DFT results

Sr3Ge2O7 (I4/mmm), temperature: 300; DFT-HSE06; BTE-predicted c-direction phonon thermal conductivity κ_ph at 300 K in HSE06 4.80 W/mK
Ag2TeI4 (I4/m), (1 0 3) slab; r2SCAN+rVV10; surface energy γ 0.3 J m⁻²
Th2Hg3Sn3 (Pmmm), spin-orbit: if heavy; the Boltzmann equation for a metal (r2SCAN, scaled by Ziman's formula, with PBEsol's spin-orbit correction); phonon contribution to the resistivity at 77 K from Ziman's formula with the r2SCAN functional and any spin-orbit coupling (SOC) correction 7.59 uOhm cm
Cs2S3 (Cmc2_1), (2 2 1) slab; r2SCAN+rVV10; surface energy γ 0.3 J m⁻²
YPd2Al (P63/mmc); DFT-r2SCAN; r2SCAN electron-phonon resistivity at 300 K in the lowest-resistivity direction, including any SOC correction 14.23 uOhm cm
MnPt7 (Fm-3m); r2SCAN+DMFT at 600 K with a fixed double counting, paramagnetic, with an assumed rate for phonons (remark: with mostly assumed scattering); DMFT-calculated specific electrical resistance at 600 K 15 uOhm cm
rhombohedral Bi2Te3 (R-3m); DFT-r2SCAN (remark: without spin-orbit coupling); calculated band gap 0.9 eV; vs experiment: band gap 0.13 eV (tetradymite-type, 300 K)
BaNi10P6 (Cmce); DFT-r2SCAN; cell volume per atom 13 Å³ per atom